Computed values

We ran DFT-r2SCAN on the (C(O) + La(Al)) complex in sapphire (Al2O3) (in its lowest form at each charge) (remark: its two charges lie on unlike sites or axes; not checked against measurements) and found that its acceptor level (0/−) above Ev is 3.56 eV, its d(ET − EV)/dp, 0/-1 level is 16 meV/GPa and its ∂(E_CBM − ε(0/-1))/∂P is 34 meV/GPa.

We ran G₀W₀@r2SCAN + r2SCAN relaxation energies on Au on Y's site in YAG (Y3Al5O12) [Ia-3d] (remark: spin-orbit coupling matters here, and is left out; less sure for a partly filled d or f shell; the host's gap may be too narrow; not converged with the cell's size; not checked against measurements) and found that its acceptor level (0/−) above Ev is 2.83 eV and its double acceptor level (−/2−) above Ev is 4.13 eV.

When the (Ca(Ga) + F(O)) complex in beta-Ga2O3 [C2/m] (in its lowest form at each charge) is calculated with DD-r2SCAN (remark: not checked against measurements), the donor level (+/0) above Ev is 1.21 eV, the d(ET − EV)/dp, +1/0 level is -7 meV/GPa and the ∂(E_CBM − ε(+1/0))/∂P is 52 meV/GPa.

We ran HSE06 + a hydrogenic model with r2SCAN's band mass on Er(Sr) in cubic SrTiO3 [Pm-3m] (remark: the host's gap is unsure; this method missed its lab check; 4f levels left out) and found that its donor level (+/0) above Ev is 3.33 eV and its donor level (+/0) below Ec is 0.00 eV.

When Ir(Al) in ordered In0.5Al0.5P [P-4m2] is calculated with G₀W₀@r2SCAN + r2SCAN relaxation energies (remark: spin-orbit coupling matters here, and is left out; less sure for a partly filled d or f shell; a charge may not be stable; a lower state may be missing; not converged with the cell's size; not checked against measurements), the double donor level (2+/+) above Ev is 0.26 eV.

We ran G₀W₀@r2SCAN + r2SCAN+rVV10 relaxation energies on interstitial Si in MgZnSe2 [P-4m2] (an ordered alloy) (remark: a lower state may be missing; a charge may not be stable; the host's gap may be too narrow; not converged with the cell's size; not checked against measurements) and found that its double donor level (2+/+) above Ev is 1.80 eV, its donor level (+/0) above Ev is 1.89 eV and its transition level (0/2−) above Ev is 3.27 eV.

When the (Ga(Si) + P(Si)) complex in quartz (SiO2) [P3221] (in its lowest form at each charge) is calculated with DD-r2SCAN (remark: not checked against measurements), the donor level (+/0) above Ev is 2.22 eV, the d(ET − EV)/dp, +1/0 level is 13 meV/GPa and the ∂(E_CBM − ε(+1/0))/∂P is 116 meV/GPa.

We ran r2SCAN with HSE06 band edges on Sb(Mg) in MgAl2O4 spinel (remark: an unsure finite-size correction; the host's gap may be too narrow) and found that its triple donor level (3+/2+) above Ev is 2.23 eV and its triple donor level (3+/2+) below Ec is 4.95 eV.

We ran G₀W₀@r2SCAN + r2SCAN relaxation energies on Mg(i) in ZrSiO4 [I41/amd] (remark: the carriers may be the host's own; a lower state may be missing; a charge may not be stable; the host's gap may be too narrow; the carriers probably lie mostly on the host's atoms; not converged with the cell's size; not checked against measurements) and found that its double donor level (2+/+) above Ev is 5.88 eV and its donor level (+/0) above Ev is 5.50 eV.

We ran DFT-r2SCAN on interstitially incorporated Ir in amorphous GeSe2 (mean over cells' lowest sites) (remark: not checked against measurements; a learned potential made the glass; the guest binds to a flaw of the glass in some cells) and found that its donor level (+/0) above Ev is 0.52 eV and its acceptor level (0/−) above Ev is 0.63 eV.

When interstitially incorporated Co in amorphous In2O3 (mean over cells' lowest sites) is calculated with HSE06 on r2SCAN geometries (remark: not checked against measurements; a learned potential made the glass; charge or spin leaves the guest in some cells; an electronic state is unsure; a charge between them is left out, as it didn't stay on the guest; inside a band), the transition level (3+/−) above Ev is 2.22 eV.

We ran HISS on Cd(Sn) in rutile SnO2 [P42/mnm] (net spin 2 μB at charge 0 and 1 μB at charge -1) (remark: this method missed its lab check) and found that its acceptor level (0/−) above Ev is 1.61 eV and its acceptor level (0/−) below Ec is 2.44 eV.